Calculated properties

OH-terminated amorphous HfO2 (6.7 OH nm⁻²), Hf(NO3)4 adsorbed on a full inhibitor layer of (dimethylamino)trimethylsilane (bound by SiMe3(NMe2) + H* → SiC3H9* + C2H7N; 2.5 per nm²), less one molecule per cell,, supercell area of 1.19 nm² by r2SCAN+rVV10 (remark: one patch of a glass that a learned potential made) → d_min(O_molecule–Hf_surface) 2.23 Å, d_min(Hf_molecule–O_surface) 2.16 Å, z(Hf, precursor) − z(top heavy atom, undisturbed layer) -2.3 Å, net Bader charge on the adsorbed molecule -0.25 e